Simulation summary

We ran DFT-r2SCAN on SrSi$_{4}$O$_{9}$ (#5) and found that its incompressibility is 158 GPa.

When Ag$_{5}$SbO$_{4}$S (#129) (fixed Ag$_{5}$SbO$_{4}$Se cell) is calculated with DFT-PBEsol, the DOS within ~0.4 eV of E$_{F}$ is 0.147 states/eV per atom.

When YInF6 (R-3) is calculated with DFT-r2SCAN, the mass per unit volume is 3.801 g/cm^3, the mean nearest-neighbour (NN) spacing is 2.091 Å, the unit-cell edge length a is 5.689 Å, the cell length c is 14.85 Å and the mean Y-site bond distance (CN = 6) is 2.174 Å.

When BaPtCdGa$_{2}$ (#119) (-0.75% strain applied along the [110] axis) is calculated with DFT-r2SCAN, the DOS within ~0.2 eV of E$_{F}$ is 0.618 states/eV per atom, the energy difference ΔE with respect to the unstrained lattice is 0.095 meV per atom and the uniaxial tensile stress (negative in compression) is -0.265 GPa.

We ran SCAN+rVV10 on zinc-blende AlN and found that its electron effective mass is 0.37 m_e.

We ran PET-OMat-S (machine-learned potential) on Cu2SiTe3 (Imm2) (at 2 GPa) and found that its arithmetic mean of the Voigt and Reuss shear moduli is 22.70 GPa, its Young's modulus (Voigt–Reuss–Hill average) is 60.65 GPa, its Poisson's ratio (Hill) is 0.336, its longitudinal sound speed in the polycrystalline material is 3.980 km/s, its transverse elastic wave velocity in the polycrystal is 1.979 km/s and its θ$_{D}$ from elastic constants is 224.1 K.

We ran HISS on tetragonal tungsten bronze K$_{0.6}$Li$_{0.4}$NbO$_{3}$ (#127) (+3% biaxial (110) strain at constant perpendicular cell length) and found that its computed band gap E$_{g}$ is 3.54 eV. When unstrained K0.6Li0.4NbO3 (P4bm) is measured, the band gap is 3.2 eV (298 K).

When NaCu$_{2}$VS$_{4}$ (#111) (+2.4% axial strain along [110] at fixed cross-section) is calculated with TM, the computed band gap E$_{g}$ is 0.98 eV.

When Ti2GaAl3 (R-3m) is calculated with r2SCAN+SOC, the formation energy is -0.41 eV per atom.

When naquite (FeSi) ((110) in-plane biaxial strain of -4.5%) is calculated with DFT-r2SCAN, the energy difference ΔE with respect to the unstrained lattice is 81.92 meV per atom and the average in-plane stress (tensile positive) is -29.30 GPa.

We ran GFN1-xTB (tight binding) on 4H-Ge (applied [0001]–[11$\bar{2}$0] shear of +4.5%) and found that its energy difference ΔE with respect to the unstrained lattice is 4.299 meV per atom and its shear stress component is 1.235 GPa.

When WNi$_{2}$Si$_{2}$ (#139) is calculated with TM, the formation energy is -0.32 eV per atom.

When C$_{2}$H$_{18}$CdN$_{2}$O$_{12}$S$_{2}$ (#2) ((001) in-plane biaxial strain of +1.6%) is calculated with rVV10 (remark: doubtful: the cell isn't fully relaxed), the electron effective mass is 0.81 m_e.

When Ni$_{2}$Cu$_{5}$ (#166) is calculated with DFT-PBEsol, the formation energy is 0.01 eV per atom.

We ran DFT-PBEsol on Ni2Se3 (R-3) and found that its DOS within ~0.2 eV of E$_{F}$ is 0.559 states/eV per atom.

We ran DFT-PBEsol on Zr$_{2}$MnIr$_{2}$CuAl$_{2}$ (#42) ((100) in-plane biaxial strain of +1.5%) and found that its DOS within ~0.4 eV of E$_{F}$ is 0.535 states/eV per atom, its energy difference ΔE with respect to the unstrained lattice is 6.164 meV per atom and its average in-plane stress (tensile positive) is 4.422 GPa.